HSE06 ΔSCF on r²SCAN+rVV10 geometries run on bare (0001)-oriented β-Si₃N₄ surface, N atom (bonded to 2 C and Ta; one of 3 alike) of intact adsorbed Ta(NMe2)5, adsorption density 0.67 nm⁻² (remark: its lab check passed, but had no case like this; the surface is metastable, as it has a lower form; at best metastable, as a reacted form is lower) finished: EB(N 1s) (adsorbate-free surface E_vac = 0, calibrated to one experimental line) = 404.15 eV, N 1s binding energy shift relative to the substrate peak = 1.49 eV